DFT results

NbSn2O6 (P-3m1, no. 164) by MACE-MPA-0 (machine-learned potential) (remark: doubtful: it relaxed to a cell whose proportions differ from the given one's by over 8%) => lowest optical phonon at the zone centre (negative if imaginary) 75.40 cm⁻¹
LaH2F (P6/mmm, no. 191) by PBEsol => shear modulus (Hill average) 22.48 GPa, Young's modulus (Hill average) 59.94 GPa, elastic constant C11 108.4 GPa, elastic constant C12 32.08 GPa, elastic constant C13 9.13 GPa
ZrTiO4 (P21/m), at 2.5 GPa by PBE => lattice constant a 5.311 Å, lattice constant b 3.408 Å, lattice constant c 7.425 Å, density 5.157 g/cm³, mean distance to the nearest neighbour 1.982 Å, shortest distance from O to its first shell of neighbours 1.944 Å; vs experiment: ZrTiO4 (orthorhombic, Pbcn) at ambient pressure: density 5.15 g/cm³ (theoretical density from unit cell)
Ba4Zr3SnO12 (P4/mmm), +2% biaxial strain in the (001) plane, other dimensions held by r2SCAN => lowest optical phonon at the zone centre (negative if imaginary) 56.14 cm⁻¹